Within DFT (PBE), SnPb3 (space group No. 115) (fixed GePb3 cell) is found to have a mean density of states in a window of roughly ±0.2 eV centred on EF of 0.220 states/eV per atom.

PbSrTa2O6 (space group No. 123) was studied in DFT (PBEsol), where its formation energy per atom equals -2.53 eV per atom.

In3GaAl2P6 (space group P3m1) (+2.25% shear strain between [11-20] and [0001]) was studied in DFT (PBEsol), where its ⟨dNN⟩ equals 2.423 Å, its smallest first-neighbour distance of aluminum equals 2.354 Å and its maximum first-shell bond length around aluminum equals 2.430 Å.

Cs4CdPb3Br12 (space group No. 229) was studied in DFT (r2SCAN), where its formation energy per atom equals -1.59 eV per atom.

Within DFT (PBEsol), a free-standing 2D crystal of TaSnS3Se (biaxial in-plane strain ε = +2%) is found to have a mean density of states in a window of roughly ±0.2 eV centred on EF of 0.350 states/eV per atom, an elastic strain energy of 6.561 meV/atom and a mean normal membrane stress (tension positive) of 1.327 N/m.

Within AM05+U, Cu2InGaO4 (space group No. 164) is found to have an electron effective mass of 0.40 m₀.

Ta2Nb3CN4 (space group No. 139) was studied in DFT (PBEsol), where its mean density of states in a window of roughly ±0.2 eV centred on EF equals 0.416 states/eV per atom.

Within MACE-MPA-0 (machine-learned potential), NiFe2 (space group No. 225) (remark: without LO-TO splitting) is found to have a maximum zone-center phonon frequency (no LO-TO splitting) of 229 cm⁻¹.

K5Cl3Br2 (space group No. 166) was studied in DFT (PBEsol), where its directional harmonic mean hole mass ⟨1/mh*⟩⁻¹ equals 1.832 m₀.

rock-salt titanium nitride ([001] axis strained uniaxially by -1%) was studied in MEAM (force field), where its elastic strain energy equals 1.875 meV/atom and its axial stress under uniaxial loading (tensile positive) equals -6.402 GPa.

YScAlN3 (space group I4mm) was studied in DFT (PBEsol), where its lattice constant a equals 3.233 Å, its c lattice constant equals 13.38 Å, its crystallographic density Dx equals 4.818 g/cc and its ⟨dNN⟩ equals 2.061 Å.

Within DFT (PBE), CaCrCl5 (space group No. 15) (nonmagnetic calculation) (remark: doubtful: it includes the strain energy of another functional's geometry) is found to have an energy referenced to the state obtained from a ferromagnetic (FM) initial guess of 2034 meV per Cr atom.